DFT results

## monoclinic ThOF2 [P21/m, No. 11]
r2SCAN results
total magnetic moment per atom: 0.00 Bohr magnetons per atom

## tetragonal LaGa4 [I4/mmm, No. 139]
r2SCAN results
total magnetic moment per atom: 0.00 Bohr magnetons per atom

## orthorhombic ordered Zr2.5Ti0.5O [P2221, No. 17]
r2SCAN results
total magnetic moment per atom: 0.00 Bohr magnetons per atom

## rhombohedral SrCaHf2O6 [R3, No. 146]
PBE0 results
total magnetic moment per atom: 0.00 Bohr magnetons per atom

## cubic NaBaCd4 [F-43m, No. 216]
r2SCAN results
total magnetic moment per atom: 0.00 Bohr magnetons per atom

## tetragonal Li2FeSiO4 [I-4, No. 82]
r²SCAN+U results
total magnetic moment per atom: 0.00 Bohr magnetons per atom

## triclinic ReTe2 [P-1, No. 2]
r²SCAN+rVV10 results
total magnetic moment per atom: 0.00 Bohr magnetons per atom

## monoclinic Ga2SO2(SO4)2F2 [C2, No. 5]
r²SCAN+rVV10 results
total magnetic moment per atom: 0.00 Bohr magnetons per atom